Ce₂NiB₁₀ (cerium nickel boride) [Pbam]; r2SCAN meta-GGA; reflectivity at 450 nm: 41 %; reflectivity at 550 nm: 42 %; reflectivity at 633 nm: 45 %; reflectivity at 650 nm: 46 %
Ni₂RhGa intermetallic [P4/mmm]; r2SCAN meta-GGA; reflectivity at 450 nm: 58 %; reflectivity at 550 nm: 60 %; reflectivity at 633 nm: 57 %; reflectivity at 650 nm: 57 %
Mg₂PtCu intermetallic [Pmmm]; r2SCAN meta-GGA; reflectivity at 450 nm: 67 %; reflectivity at 550 nm: 74 %; reflectivity at 633 nm: 76 %; reflectivity at 650 nm: 76 %
YRh₄Ge₆ (yttrium rhodium germanide) [I4̄2m]; r2SCAN meta-GGA; reflectivity at 450 nm: 50 %; reflectivity at 550 nm: 50 %; reflectivity at 633 nm: 49 %; reflectivity at 650 nm: 48 %
Ca₂CuSi₃ (calcium copper silicide) [Fmmm]; r2SCAN meta-GGA; reflectivity at 450 nm: 43 %; reflectivity at 550 nm: 42 %; reflectivity at 633 nm: 41 %; reflectivity at 650 nm: 40 %
CuAu₄Zn₂Ge (copper gold zinc germanide) [R3̄m]; r2SCAN meta-GGA; reflectivity at 450 nm: 69 %; reflectivity at 550 nm: 73 %; reflectivity at 633 nm: 74 %; reflectivity at 650 nm: 73 %
AuAs₃ (gold arsenide) [Pmm2]; r2SCAN meta-GGA; reflectivity at 450 nm: 70 %; reflectivity at 550 nm: 67 %; reflectivity at 633 nm: 63 %; reflectivity at 650 nm: 63 %
Ti₃Ga₂N (titanium gallium nitride) [P4₁32]; r2SCAN meta-GGA; reflectivity at 450 nm: 47 %; reflectivity at 550 nm: 51 %; reflectivity at 633 nm: 46 %; reflectivity at 650 nm: 46 %
Pd₅PtZn₆ intermetallic [Immm]; r2SCAN meta-GGA; reflectivity at 450 nm: 48 %; reflectivity at 550 nm: 53 %; reflectivity at 633 nm: 63 %; reflectivity at 650 nm: 65 %
As1 Ge3 La2 Rh4 [P4̄m2]; r2SCAN meta-GGA; reflectivity at 450 nm: 45 %; reflectivity at 550 nm: 45 %; reflectivity at 633 nm: 44 %; reflectivity at 650 nm: 46 %
MnCoNiSb (manganese cobalt nickel antimonide) [F4̄3m]; r2SCAN meta-GGA; reflectivity at 450 nm: 45 %; reflectivity at 550 nm: 51 %; reflectivity at 633 nm: 54 %; reflectivity at 650 nm: 54 %
Zr₅In₃Se (zirconium indium selenide) [P6₃/mcm]; r2SCAN meta-GGA; reflectivity at 450 nm: 46 %; reflectivity at 550 nm: 48 %; reflectivity at 633 nm: 50 %; reflectivity at 650 nm: 51 %
CaRhBi₂ intermetallic [Cmcm]; r²SCAN+rVV10; reflectivity at 450 nm: 44 %; reflectivity at 550 nm: 47 %; reflectivity at 633 nm: 48 %; reflectivity at 650 nm: 48 %
NiAuBi₃ intermetallic [P2₁/m]; r²SCAN+rVV10; reflectivity at 450 nm: 60 %; reflectivity at 550 nm: 62 %; reflectivity at 633 nm: 63 %; reflectivity at 650 nm: 63 %
BaMg2AgAu [I4mm]; r2SCAN meta-GGA; reflectivity at 450 nm: 71 %; reflectivity at 550 nm: 69 %; reflectivity at 633 nm: 71 %; reflectivity at 650 nm: 72 %
Y₃RhPd₂Sn₃ intermetallic [P6̄2m]; r2SCAN meta-GGA; reflectivity at 450 nm: 47 %; reflectivity at 550 nm: 46 %; reflectivity at 633 nm: 46 %; reflectivity at 650 nm: 47 %
Ca₃Cu₄Sn₄ intermetallic [C2/m]; r2SCAN meta-GGA; reflectivity at 450 nm: 40 %; reflectivity at 550 nm: 50 %; reflectivity at 633 nm: 53 %; reflectivity at 650 nm: 53 %
Ba₃PtIn₃Sn₂ intermetallic [P6̄2m]; r2SCAN meta-GGA; reflectivity at 450 nm: 53 %; reflectivity at 550 nm: 53 %; reflectivity at 633 nm: 55 %; reflectivity at 650 nm: 57 %
CaAuIn₆ intermetallic [P4/mmm]; r2SCAN meta-GGA; reflectivity at 450 nm: 71 %; reflectivity at 550 nm: 68 %; reflectivity at 633 nm: 68 %; reflectivity at 650 nm: 68 %
MgHfIr2 [Fm-3m]; r2SCAN meta-GGA; reflectivity at 450 nm: 44 %; reflectivity at 550 nm: 53 %; reflectivity at 633 nm: 67 %; reflectivity at 650 nm: 68 %
Nb₂Cr₃Si (niobium chromium silicide) [P6₃/mmc]; r2SCAN meta-GGA; reflectivity at 450 nm: 59 %; reflectivity at 550 nm: 60 %; reflectivity at 633 nm: 62 %; reflectivity at 650 nm: 62 %
YSn₃ intermetallic [Amm2]; r2SCAN meta-GGA; reflectivity at 450 nm: 67 %; reflectivity at 550 nm: 69 %; reflectivity at 633 nm: 68 %; reflectivity at 650 nm: 68 %
Mg₂AgSn intermetallic [P4/mmm]; r2SCAN meta-GGA; reflectivity at 450 nm: 73 %; reflectivity at 550 nm: 84 %; reflectivity at 633 nm: 77 %; reflectivity at 650 nm: 78 %
Sc₄MgRuGa₂ intermetallic [R3̄m]; r2SCAN meta-GGA; reflectivity at 450 nm: 49 %; reflectivity at 550 nm: 54 %; reflectivity at 633 nm: 54 %; reflectivity at 650 nm: 53 %